DFT results

COOH adsorbed on the (110) face of molybdenum with an existing adlayer of 2.3 EtCp/nm² (1.75 nm² cell) was studied in r2SCAN+rVV10//rev-vdW-DF2 (remark: the same calculation in rev-vdW-DF2 missed its lab check on clean surfaces; the clean surface's cell may differ in width), where its coverage-induced change in adsorption energy from the clean surface (positive if weaker) equals 0.27 eV.
HCOO adsorbate on Ru(0001) with a preadsorbed chd density of 1.9 nm⁻² (1.59 nm² cell, chd: 1,3-cyclohexadiene) was studied in optB88-vdW//rev-vdW-DF2 (remark: the same calculation in rev-vdW-DF2 missed its lab check on clean surfaces; the clean surface's cell may differ in width), where its coverage-induced change in adsorption energy from the clean surface (positive if weaker) equals -0.09 eV.